Simulation summary

When the reaction [C6H5N]H* + ZrCp(NMe2)3 → [C6H5N]Zr(C5H5)(NMe2)2* + HNMe2 (ZrCp(NMe2)3 = (cyclopentadienyl)tris(dimethylamido)zirconium) at a full inhibitor layer of aniline (bound by aniline + OH* → C6H6N* + H2O; 4.2 per nm²) on a-HfO<sub>2</sub> with a surface OH coverage of 6.7 per nm² (in-plane cell area 1.19 nm²) is calculated with ωB97M-V//r²SCAN+rVV10 (remark: not checked against measurements; from a constrained structure, not a true saddle; one patch of a glass that a learned potential made), the transition-state energy relative to the separated reactants is 2.41 eV and the activation barrier relative to the adsorbed state is 3.27 eV. We ran r²SCAN+rVV10 on the reaction [C4H7O]* + Mo(CO)6 → [C4H7O]Mo(CO)5* + CO at a full inhibitor layer of butanal (bound by butanal → C4H7O* + ½ H2; 5.6 per nm²), less one molecule per cell, on clean TiN(100) (in-plane cell area 1.78 nm²) (remark: an unconfirmed saddle) and found that its reacting Mo–O bond distance at the saddle point is 2.95 Å and its reacting Mo–C bond distance at the saddle point is 3.10 Å.